First-principles data

Within r2SCAN, orthorhombic Fe5Ga (space group Cmmm) is found to have a ⟨V_Bader⟩(Fe) of 11.9 Å3 and a ⟨V_Bader⟩(Ga) of 13.2 Å3.
Within r2SCAN+rVV10, monoclinic La3YSb3 (space group C2) is found to have a ⟨V_Bader⟩(La) of 25.3 Å3, a ⟨V_Bader⟩(Y) of 18.7 Å3 and a ⟨V_Bader⟩(Sb) of 41.0 Å3.
Within r2SCAN+rVV10, TaS4At (space group P-1) is found to have a ⟨V_Bader⟩(Ta) of 12.1 Å3, a ⟨V_Bader⟩(S) of 25.1 Å3 and a ⟨V_Bader⟩(At) of 44.1 Å3.
orthorhombic TmSnGe (space group Cmcm) was studied in r2SCAN, where its ⟨V_Bader⟩(Tm) equals 16.5 Å3, its ⟨V_Bader⟩(Sn) equals 27.0 Å3 and its ⟨V_Bader⟩(Ge) equals 25.0 Å3.
orthorhombic KCu2VS4 (space group Ama2) was studied in r2SCAN, where its ⟨V_Bader⟩(K) equals 22.8 Å3, its ⟨V_Bader⟩(Cu) equals 13.3 Å3, its ⟨V_Bader⟩(V) equals 9.3 Å3 and its ⟨V_Bader⟩(S) equals 29.6 Å3.
tetragonal CaIr4B4 (space group P42/n) was studied in r2SCAN, where its ⟨V_Bader⟩(Ca) equals 12.7 Å3, its ⟨V_Bader⟩(Ir) equals 17.9 Å3 and its ⟨V_Bader⟩(B) equals 7.5 Å3.
Rh2CuZn (space group C2/m) was studied in r2SCAN, where its ⟨V_Bader⟩(Rh) equals 15.2 Å3, its ⟨V_Bader⟩(Cu) equals 11.3 Å3 and its ⟨V_Bader⟩(Zn) equals 11.0 Å3.
Ba2Ga3Si (space group Fmmm) was studied in r2SCAN, where its ⟨V_Bader⟩(Ba) equals 29.2 Å3, its ⟨V_Bader⟩(Ga) equals 26.5 Å3 and its ⟨V_Bader⟩(Si) equals 29.3 Å3.
Within r2SCAN, cubic Mo3CoPtN (space group P213) is found to have a ⟨V_Bader⟩(Mo) of 12.9 Å3, a ⟨V_Bader⟩(Co) of 11.2 Å3, a ⟨V_Bader⟩(Pt) of 18.4 Å3 and a ⟨V_Bader⟩(N) of 8.5 Å3.
monoclinic Au8Ga2Sn (space group C2/m) was studied in r2SCAN, where its ⟨V_Bader⟩(Au) equals 20.9 Å3, its ⟨V_Bader⟩(Ga) equals 13.3 Å3 and its ⟨V_Bader⟩(Sn) equals 18.8 Å3.
Within r2SCAN, monoclinic CsRbBi2O4 (space group C2) is found to have a ⟨V_Bader⟩(Cs) of 34.5 Å3, a ⟨V_Bader⟩(Rb) of 27.3 Å3, a ⟨V_Bader⟩(Bi) of 26.7 Å3 and a ⟨V_Bader⟩(O) of 17.4 Å3.
monoclinic Co3RuSb8 (space group P2/m) was studied in r2SCAN, where its ⟨V_Bader⟩(Co) equals 13.2 Å3, its ⟨V_Bader⟩(Ru) equals 18.5 Å3 and its ⟨V_Bader⟩(Sb) equals 23.4 Å3.
orthorhombic BaAg10Zn2 (space group Fmmm) was studied in r2SCAN, where its ⟨V_Bader⟩(Ba) equals 25.2 Å3, its ⟨V_Bader⟩(Ag) equals 19.5 Å3 and its ⟨V_Bader⟩(Zn) equals 14.5 Å3.
triclinic C13H5ClO9Ru3 (space group P-1) was studied in r2SCAN+rVV10, where its ⟨V_Bader⟩(Ru) equals 14.8 Å3, its ⟨V_Bader⟩(H) equals 6.5 Å3, its ⟨V_Bader⟩(C) equals 10.2 Å3, its ⟨V_Bader⟩(O) equals 19.4 Å3 and its ⟨V_Bader⟩(Cl) equals 27.8 Å3.
monoclinic AgPd2AuO4 (space group P2/m) was studied in r2SCAN, where its ⟨V_Bader⟩(Ag) equals 17.2 Å3, its ⟨V_Bader⟩(Pd) equals 13.1 Å3, its ⟨V_Bader⟩(Au) equals 21.9 Å3 and its ⟨V_Bader⟩(O) equals 10.1 Å3.
monoclinic RbPbHgBr5 (space group C2/c) was studied in r2SCAN+rVV10, where its ⟨V_Bader⟩(Rb) equals 30.1 Å3, its ⟨V_Bader⟩(Pb) equals 25.6 Å3, its ⟨V_Bader⟩(Hg) equals 26.8 Å3 and its ⟨V_Bader⟩(Br) equals 42.0 Å3.
TiIr6Zn5 (space group Cmmm) was studied in r2SCAN, where its ⟨V_Bader⟩(Ti) equals 8.2 Å3, its ⟨V_Bader⟩(Ir) equals 18.0 Å3 and its ⟨V_Bader⟩(Zn) equals 9.6 Å3.
monoclinic Pa2PuS6 (space group C2/m) was studied in r2SCAN+rVV10, where its ⟨V_Bader⟩(Pa) equals 19.8 Å3, its ⟨V_Bader⟩(Pu) equals 20.9 Å3 and its ⟨V_Bader⟩(S) equals 31.6 Å3.
Within r2SCAN+U, AgNi2TeO6 (space group P1) is found to have a ⟨V_Bader⟩(Ag) of 14.7 Å3, a ⟨V_Bader⟩(Ni) of 9.0 Å3, a ⟨V_Bader⟩(Te) of 8.9 Å3 and a ⟨V_Bader⟩(O) of 11.9 Å3.
hexagonal BaRh2Ga9 (space group P6/mmm) was studied in r2SCAN, where its ⟨V_Bader⟩(Ba) equals 27.2 Å3, its ⟨V_Bader⟩(Rh) equals 19.0 Å3 and its ⟨V_Bader⟩(Ga) equals 18.0 Å3.
tetragonal CaPd4Si2 (space group P42/mnm) was studied in r2SCAN, where its ⟨V_Bader⟩(Ca) equals 12.8 Å3, its ⟨V_Bader⟩(Pd) equals 18.4 Å3 and its ⟨V_Bader⟩(Si) equals 13.9 Å3.
Within r2SCAN, tetragonal Ru2GeSi (space group P4/mmm) is found to have a ⟨V_Bader⟩(Ru) of 15.1 Å3, a ⟨V_Bader⟩(Ge) of 11.4 Å3 and a ⟨V_Bader⟩(Si) of 10.5 Å3.
Mn3FeN (space group Cmmm) was studied in r2SCAN, where its ⟨V_Bader⟩(Mn) equals 11.9 Å3, its ⟨V_Bader⟩(Fe) equals 15.3 Å3 and its ⟨V_Bader⟩(N) equals 9.5 Å3.
monoclinic AuIrS2 (space group C2/c) was studied in r2SCAN, where its ⟨V_Bader⟩(Au) equals 24.5 Å3, its ⟨V_Bader⟩(Ir) equals 15.5 Å3 and its ⟨V_Bader⟩(S) equals 17.3 Å3.
Within r2SCAN, trigonal LaYIr2Ga2 (space group P-3m1) is found to have a ⟨V_Bader⟩(La) of 21.7 Å3, a ⟨V_Bader⟩(Y) of 14.4 Å3, a ⟨V_Bader⟩(Ir) of 28.0 Å3 and a ⟨V_Bader⟩(Ga) of 16.8 Å3.
tetragonal Fe4Ir2GaSi (space group P-4m2) was studied in r2SCAN, where its ⟨V_Bader⟩(Fe) equals 10.4 Å3, its ⟨V_Bader⟩(Ir) equals 18.8 Å3, its ⟨V_Bader⟩(Ga) equals 11.1 Å3 and its ⟨V_Bader⟩(Si) equals 10.4 Å3.
Within r2SCAN, orthorhombic La5In2Si (space group Pbam) is found to have a ⟨V_Bader⟩(La) of 27.6 Å3, a ⟨V_Bader⟩(In) of 40.0 Å3 and a ⟨V_Bader⟩(Si) of 34.5 Å3.
BaAg2Se2 (space group P-3m1) was studied in r2SCAN+rVV10, where its ⟨V_Bader⟩(Ag) equals 22.4 Å3, its ⟨V_Bader⟩(Ba) equals 26.3 Å3 and its ⟨V_Bader⟩(Se) equals 29.9 Å3.
hexagonal CePtSn (space group P-62m) was studied in r2SCAN, where its ⟨V_Bader⟩(Ce) equals 20.6 Å3, its ⟨V_Bader⟩(Pt) equals 26.2 Å3 and its ⟨V_Bader⟩(Sn) equals 22.9 Å3.
Within r2SCAN, tetragonal Mg5Rh4Pd (space group P4/mmm) is found to have a ⟨V_Bader⟩(Mg) of 5.2 Å3, a ⟨V_Bader⟩(Rh) of 24.6 Å3 and a ⟨V_Bader⟩(Pd) of 24.7 Å3.
Ti2RhPdCu2Al2 (space group P-4m2) was studied in r2SCAN, where its ⟨V_Bader⟩(Ti) equals 9.7 Å3, its ⟨V_Bader⟩(Rh) equals 23.3 Å3, its ⟨V_Bader⟩(Pd) equals 22.5 Å3, its ⟨V_Bader⟩(Cu) equals 15.4 Å3 and its ⟨V_Bader⟩(Al) equals 8.0 Å3.
monoclinic SmMoO4F (space group P21/c) was studied in r2SCAN, where its ⟨V_Bader⟩(Sm) equals 14.7 Å3, its ⟨V_Bader⟩(Mo) equals 10.4 Å3, its ⟨V_Bader⟩(O) equals 15.7 Å3 and its ⟨V_Bader⟩(F) equals 14.6 Å3.